Mo3ReS8 (space group Pmm2, No. 25), -3% biaxial strain parallel to (010), zero out-of-plane strain / r²SCAN / DOS near E_F (about ±0.4 eV) 0.213 states/eV per atom